We ran transition-state theory on ωB97M-V//r2SCAN+rVV10 on tetrakis(ethylmethylamido)hafnium adsorbed on amorphous HfO2 bearing 6.7 fluorine atoms per square nanometer (1.19 nm² periodic slab, gas held at 10 Pa) (remark: not checked against measurements; crowded by its periodic images; one patch of a glass that a learned potential made; the slab has a lower form) and found that its log10 of the equilibrium fractional coverage by the intact molecule, ignoring reactions (250 °C) is 0.0.
When H2 adsorbed on a full inhibitor layer of C6H6 (bound by C6H6 → C6H5* + ½ H2; 2.7 per nm²) on pristine W(110) (1.48 nm² periodic slab, gas held at 10 Pa) is calculated with transition-state theory on r2SCAN+rVV10 (remark: this method missed its lab check on layers' densities and losses), the log10 of the equilibrium fractional coverage by the intact molecule, ignoring reactions (250 °C) is -7.9.
When bis(N,N'-diisopropylacetamidinato)manganese adsorbed on a full inhibitor layer of (dimethylamino)trimethylsilane (bound by SiMe3(NMe2) + H* → SiC3H9* + C2H7N; 2.8 per nm²), less one molecule per cell, on amorphous SiO2 with 4.1×10¹⁴ OH/cm² (1.45 nm² periodic slab, gas held at 10 Pa) is calculated with transition-state theory on ωB97M-V//r2SCAN+rVV10 (remark: not checked against measurements; crowded by its periodic images; one patch of a glass that a learned potential made; the slab has a lower form; with estimated vibrations), the log10 of the equilibrium fractional coverage by the intact molecule, ignoring reactions (250 °C) is -6.9.
We ran transition-state theory on rev-vdW-DF2//r2SCAN+rVV10 on MoO2Cl2 adsorbed on a full inhibitor layer of CF3C2H4SH (bound by CF3C2H4SH → C3H4SF3* + ½ H2; 5.6 per nm²) on bare TiN(100) surface (1.78 nm² periodic slab, gas held at 10 Pa) (remark: not checked against measurements; its electronic state is in doubt; with estimated vibrations) and found that its log10 of the equilibrium fractional coverage by the intact molecule, ignoring reactions (400 °C) is -11.8.
We ran transition-state theory on rev-vdW-DF2//r2SCAN+rVV10 on tricarbonyl(trimethylenemethane)ruthenium adsorbed on a full inhibitor layer of p-toluidine (bound by toluidine → C7H8N* + ½ H2; 1.9 per nm²) on pristine Ru(0001) (1.57 nm² periodic slab, gas held at 10 Pa) (remark: not checked against measurements; it binds more strongly between the inhibitors; rates may be too high at low temperature; with estimated vibrations) and found that its log10 of the equilibrium fractional coverage by the intact molecule, ignoring reactions (250 °C) is -10.3.
When dicarbonyl(cyclopentadienyl)cobalt adsorbed on a full inhibitor layer of (dimethylamino)trimethylsilane (bound by SiMe3(NMe2) → SiC5H14N* + ½ H2; 2.0 per nm²) on pristine Co(0001) (1.47 nm² periodic slab, gas held at 10 Pa) is calculated with transition-state theory on rev-vdW-DF2//r2SCAN+rVV10 (remark: not checked against measurements; with estimated vibrations), the log10 of the equilibrium fractional coverage by the intact molecule, ignoring reactions (250 °C) is -0.1.
We ran transition-state theory on r2SCAN+rVV10 on (cyclopentadienyl)trimethoxohafnium adsorbed on a full inhibitor layer of aniline (bound by aniline → C6H6N* + ½ H2; 5.4 per nm²) on pristine Cu(111) (1.48 nm² periodic slab, gas held at 10 Pa) (remark: not checked against measurements; with estimated vibrations) and found that its log10 of the equilibrium fractional coverage by the intact molecule, ignoring reactions (250 °C) is -10.2.
When tris(acetylacetonato)ruthenium adsorbed on amorphous Al2O3 with 7.2×10¹⁴ OH/cm² (2.22 nm² periodic slab, gas held at 10 Pa) is calculated with transition-state theory on rev-vdW-DF2//r2SCAN+rVV10 (remark: not checked against measurements; a lower, reacted state exists; one patch of a glass that a learned potential made; the slab has a lower form), the log10 of the equilibrium fractional coverage by the intact molecule, ignoring reactions (250 °C) is -4.9.
When tricarbonyl(2,3-dimethylbutadiene)ruthenium adsorbed on hydroxylated w-ZnO(0001) with 5.6 bridging OH nm⁻² (1.08 nm² periodic slab, gas held at 10 Pa) is calculated with transition-state theory on optB88-vdW//r2SCAN+rVV10 (remark: not checked against measurements; a lower, reacted state exists; the polar slab has an unscreened field), the log10 of the equilibrium fractional coverage by the intact molecule, ignoring reactions (250 °C) is -6.5.
We ran transition-state theory on r2SCAN+rVV10 on bis(ethylcyclopentadienyl)ruthenium adsorbed on a full inhibitor layer of 1,2-ethanedithiol (bound by ethanedithiol + NH2* → C2H5S2* + NH3; 3.4 per nm²), less one molecule per cell, on NH2/NH-terminated amorphous Si3N4 (4.3 NH2/nm², 4.3 NH/nm²) (1.16 nm² periodic slab, gas held at 10 Pa) (remark: not checked against measurements; one patch of a glass that a learned potential made; the reference layer relaxed to a lower form; the slab has a lower form; with estimated vibrations) and found that its log10 of the equilibrium fractional coverage by the intact molecule, ignoring reactions (250 °C) is -7.2.
When dimethylbis(methylcyclopentadienyl)hafnium adsorbed on amorphous MoO3 with 4.1 OH per nm² (a model of molybdenum's native oxide) (1.46 nm² cell, gas at 10 Pa) is calculated with transition-state theory on HSE06-D3(BJ)//r2SCAN+rVV10 (remark: not checked against measurements; one patch of a glass that a learned potential made), the log10 of the equilibrium fractional coverage by the intact molecule, ignoring reactions (250 °C) is -5.5.